Calculated properties

[HSE06 hybrid DFT] vacant O site with NH introduced, near the interface of amorphous SiO₂ on amorphous InGaZnO₄, 0.8 Å deep in a-InGaZnO₄, measured from interface 1 (remark: one site in one model; a lower structure may be missing; not checked against measurements): E_bind relative to a free NH radical (Fermi energy at the CBM of amorphous InGaZnO₄, positive for exothermic binding) = 5.02 eV
[r2SCAN meta-GGA] N on O's site in amorphous Ga-Zn oxide (Ga:Zn = 1:5), charge +1, as N bonded to an O, with O bonded to Zn at 1.90 Å, Zn at 2.12 Å, and N bonded to Zn at 1.95 Å, Ga at 1.95 Å, Zn at 1.99 Å (remark: a learned potential made the glass): O–N bond length = 1.544 Å, highest harmonic vibrational frequency of the defect atoms (host fixed) = 751 cm⁻¹, net Bader charge of that oxygen atom = -0.84 e, net Bader charge of that nitrogen atom = -0.93 e
[optB88-vdW//rev-vdW-DF2] the reaction RuCl4* + AlH2* → AlH2Cl* + RuCl3* on Al-terminated RuAl(100) (remark: this method puts whole depositions too far uphill; a bond is so stretched that an adsorbate may be little more than its pieces): Δ_rE for separately adsorbed species = -0.46 eV
[DFT (PBEsol)] antipolar Pbca phase of ZrO₂ with Lu substituted on 18.8% of the cation sites and 4.69% of the O sites vacant for charge compensation, unstressed, disorder represented by a single Zr₂₆Lu₆O₆₁ quasirandom cell (remark: not checked against measurements; the polar phase is strongly distorted; a more distorted form of the stress-free antipolar phase is lower): energy relative to the polar o-phase (Pca2_1) = -2.7 meV per formula unit
[LAK on r2SCAN geometries] In-Ga-Zn oxide (amorphous, 4:2:3 metal atomic ratio), In atom (bonded to 5 O; 3.60 Å from the defect) at an O vacancy holding one H (charge -1; as H on metal; the missing O was bonded to 1 In, 1 Ga and 1 Zn; nearest metals Ga at 1.4 Å, In at 1.8 Å, Zn at 2.2 Å, In at 3.2 Å and Zn at 3.3 Å) (remark: such values missed their lab check, which had only other elements; a learned potential made the glass; it may ionize in a larger cell; metals trap two of the electrons, and in HSE06 such forms are almost never as stable as charge +1): quadrupole coupling constant C_Q of ¹¹⁵In = 199 MHz
[PBE0-D3(BJ)//ωB97M-V] gas-phase reaction SeMe2 + NH3 → SeMe(NH2) + CH4 (remark: not checked against measurements; the barrier from the reactants' complex may be much higher): enthalpy of activation at 298 K (one step, relative to separated reactants) = 346.2 kJ mol⁻¹
[harmonic transition-state theory on r2SCAN+rVV10//rev-vdW-DF2] the reaction RhHCl2* + H* → RhCl2* + H2* on Rh(111) (remark: the same calculation in rev-vdW-DF2 missed its lab check on barriers; only an estimate, as no saddle converged; the slab's lower magnetic state isn't used): log10 of the forward rate constant in s⁻¹ at 200 °C, per site at unit coverages = 7.3, log10 of the forward rate constant in s⁻¹ at 300 °C, per site at unit coverages = 8.3, log10 of the forward rate constant in s⁻¹ at 400 °C, per site at unit coverages = 9.1, lg(k_rev/s⁻¹) at 300 °C, site-normalised, unit coverages = 12.0
[r2SCAN+rVV10] t-HfO₂ (110) slab in vacuum (P42/nmc, 6 cation layers), hkl for a 3.6 × 3.6 × 5.2 Å cell, ε_biax = -1.5%, bare (remark: not checked against measurements): relative energy of the identically strained bulk counterpart (unstrained monoclinic P21/c bulk taken as zero) = 150.6 meV per cation